Calculated properties

| compound | symmetry | functional | energy of formation [eV/atom] |
|---|---|---|---|
| orthorhombic Ga₃InP₃Sb | Amm2 | MACE-MPA-0 (machine-learned potential) | -0.30 |